{"formula": "vanadium(IV) telluride", "sg": "P6₃mc, hexagonal", "xc": "r2SCAN+rVV10", "formation energy [eV atom⁻¹]": -0.43}
{"formula": "Hg₂GeS₄", "sg": "I4̄2m, tetragonal", "xc": "r²SCAN", "volume per atom [Å^3/atom]": 25.5}